Calculated properties

| compound | symmetry | case | method | remark | result |
|---|---|---|---|---|---|
| Nb$_5$As$_6$ (niobium arsenide) | P6$_3$/mcm | - | PET-OMat-S (machine-learned potential) | - | formation energy from the elements -0.36 eV atom⁻¹ |
| ordered Cd$_{0.25}$Hg$_{0.25}$Zn$_{0.5}$Te | R3m | +2.25% biaxial strain parallel to (0001) | DFT-PBEsol | doubtful: the gap is so narrow that the bands may be inverted | reciprocal of the direction-averaged inverse hole effective mass 0.068 m0 |